First-principles data

LuSbCl₆ (C2, #5) / HSE06+D3 / wavenumber of the lowest-lying optical phonon at the Brillouin zone centre (negative if imaginary): 37.80 cm-1